* ordered Hf0.5Zr0.5O2 (Pc, #7), Mg_{Hf}–V_{O} center, polar orthorhombic phase, Hf and Zr in alternate (001) planes, charge +1, spin 1/2, on the O site with 2 Hf and 1 Zr at a mean 2.11 Å, about C1 symmetry, nucleus: Hf with 7 O at 2.03 to 2.28 Å, 3.16 Å from the atom with the most spin: HSE06 (remark: this charge is never the stable one; the isotropic part lacks core polarization) smallest-magnitude principal value of the ¹⁷⁷Hf hyperfine tensor -1.08 MHz, ¹⁷⁷Hf principal hyperfine coupling constant (middle by magnitude) -1.41 MHz, ¹⁷⁷Hf HFC principal value Aii (greatest in magnitude) -1.43 MHz
* NH2/H-terminated Si(100)-(2×1) (one of each per dimer, all NH2 on the same side of the dimer row), band of the C-C stretch of CH3 bonded to C (mixed with the rock of CH3 bonded to C; the higher in wavenumber of 2 such; one mode per cell) at the reacting site after the step N-H* + Hf(NEtMe)4 → N-Hf(NEtMe)3* + HNEtMe, simulation cell of 1.2 nm²: r²SCAN+rVV10 (remark: not checked against measurements; the product may have lower forms) infrared band strength per cell for out-of-plane polarisation 4.2 km/mol
* aqueous acid–base equilibrium [Ru(SO4)(H2O)5] ⇌ H⁺ + [Ru(SO4)(OH)(H2O)4]⁻, ligand, in any protonation state: sulfate: ωB97M-V/SMD//B3LYP-D4 with 12 explicit outer waters plus a DLPNO-CCSD(T) correction found without them (remark: the same calculation in ωB97M-V/SMD missed its lab check; the method's mean absolute error on like measurements is 1.9 log units) pK_a at 25 °C 9.5
* Ni2Si (Pnma), Ga on Ni's site, the lowest of the inequivalent sites: r2SCAN (remark: not checked against measurements) heat of solution of gallium (references: bulk Ga and bulk Ni) 1.61 eV
* β-Si3N4, Ag_{Si}, charge -1, spin 1, about Cs symmetry, nucleus: Si with 4 N at 1.64 to 1.75 Å, 3.0 Å from the atom with the most spin, mean of 2 alike: HSE06 atomic spin population (Voronoi partitioning) 0.000 electrons, l = 0 projected spin population in the atom's PAW sphere -0.001 electrons, p contribution to the site's PAW-sphere spin magnetisation -0.001 electrons, d contribution to the site's PAW-sphere spin magnetisation 0.002 electrons
* Pd2Si (P-62m), In migration by the vacancy mechanism, on Pd's site, paired with a vacancy of Pd: r2SCAN (remark: this method missed its lab check) activation energy of diffusion at a fixed vacancy concentration 1.01 eV
* a-HfO2 on a-InGaZnO4, O atom (bonded to 1 Sn at 2.07 Å and 3 In at 2.11 to 2.35 Å; bonded to the added Sn; 3.3 Å into the amorphous InGaZnO4 from the interface) at Sn on Ga's site (charge +1; 3.3 Å into the amorphous InGaZnO4 from the interface) in a stack: HSE06 ΔSCF (remark: atoms' shifts narrowly missed their lab check; one small model of the interface; includes a wider rearrangement of the stack) O 1s core-electron binding energy shift (ΔCEBE), zeroed at the interior average of the amorphous InGaZnO4 film without the defect 0.40 eV
* amorphous hydrogenated silicon-rich nitride (SiN:H) with 13 atomic percent hydrogen (simulation cell Si52N56H16), reaction Si-H + H2 → Si-H + H2 of one molecule with one Si-H bond, typical Si–H bond of 1.49 Å, attacked Si: 1 H, 1 N, 2 Si, leaving H: 1 Si: r²SCAN on r²SCAN+rVV10 geometries (remark: not checked against measurements; the glass is a bond-switching model) initial-state energy (molecule next to the bond) referenced to the free gas and the bare glass 0.52 eV
* Si at the coincidence interface between Mo(110) and bilayer graphene, one solute in every 1.12 nm², 16:22 surface cells coincident, 6.2° twist, graphene lattice strained by -0.1% and -2.6%: RPBE+D4 (remark: the same calculation in r2SCAN missed its lab check; an idealized interface, with no sites tried inside the graphene; its dispersion energy is unsure; its electronic state is unsure) change in ideal cleavage energy per impurity atom with the impurity staying on graphene (Rice–Wang, negative if weakening) 5.71 eV
* 4H-SiC, Be_{Si}–Mg_{Si} center, both defects at cubic (k) sites of the Si sublattice, net magnetic moment 0 μB at q = -2 and 1 μB at q = -3, not the lowest-energy form but a metastable one at q = -3: r2SCAN (remark: the spin is unsure; the pair isn't bound at some charges; such values missed their lab check) Franck–Condon shift dFC in charge state -2, from the geometry of charge state -3 0.24 eV, Huang–Rhys S of the final charge state -2 after a vertical transition at the geometry of charge state -3 3.9, effective phonon energy at charge -2, -2/-3 configuration coordinate 47 meV, Franck–Condon shift dFC in charge state -3, from the geometry of charge state -2 0.30 eV, Huang–Rhys S of the final charge state -3 after a vertical transition at the geometry of charge state -2 4.4, effective phonon energy at charge -3, -2/-3 configuration coordinate 58 meV
* sublimation of 2 Dy(C5H5)2Cl(s) to Dy2C20Cl2H20(g), chain structure, space group P212121, 4 formula units per primitive cell: PBE0-D4//rev-vdW-DF2 (remark: the same calculation in rev-vdW-DF2 missed its lab check on differences between like compounds) static energy of sublimation ΔE_sub, phonons and molecular vibrations excluded 134.5 kJ mol⁻¹, solid-to-gas enthalpy change at 298 K 128.3 kJ mol⁻¹
* aqueous conversion of [Ti(NO3)(H2O)5]²⁺ (pentagonal bipyramidal, doublet, ligand bound by 2 O) to [Ti(NO3)(H2O)7]²⁺ (square antiprismatic, doublet, ligand bound by 1 O), balanced by liquid water; ligand, in any protonation state: nitrate: PBE0-D3(BJ)/SMD//B3LYP-D4 with no outer waters (remark: not checked against measurements) ΔG°(25 °C) 49.2 kJ mol⁻¹
* InF3(01-12), ligand transfer F* + AlCl(CH3)2 → CH3* + AlFCl(CH3), which hands CH3 to a top In atom (originally bonded to 6 F; already with 1 CH3 in place of as many F), cell area 1.17 nm²: r²SCAN+rVV10 (remark: not checked against measurements) adsorption energy E_ads prior to reaction, with negative values for exothermic adsorption -2.45 eV, E_rxn for the most stable form of the surface found, isolated reactants to isolated products -0.17 eV
* hexagonal NbN (P-6m2, #187), Ti_{Nb}: optB86b-vdW on r²SCAN geometries (remark: not checked against measurements) heat of solution of titanium (references: bulk Ti and bulk Nb) -0.63 eV
* amorphous indium gallium zinc oxide with an atomic ratio of In:Ga:Zn = 2:1:3, O atom (bonded to 1 In and 2 Ga; 3.38 Å from the defect) at an O vacancy holding one H (charge +1; as H on metal; the missing O was bonded to 3 In; nearest metals In at 2.1 Å, In at 2.2 Å, In at 2.6 Å, Ga at 2.7 Å and Ga at 3.2 Å): r2SCAN (remark: such values missed their lab check; a learned potential made the glass) ¹⁷O quadrupole coupling C_Q (eQV_zz/h) 4.10 MHz, quadrupole asymmetry parameter η 0.25
* V_O + H near the interface of a-Al2O3 on a-InGaZnO4, depth in a-Al2O3 = 2.0 Å, relative to interface 1: HSE06 (remark: one site in one model; the defect moves or rebonds away from this site; a lower structure may be missing; the passivant doesn't stay bonded at the defect; includes a wider rearrangement of the stack; its depth differs with its charge; not checked against measurements) E_reaction (passivation, H2 reservoir) at EF = E_midgap of amorphous InGaZnO4, negative for exothermic -1.98 eV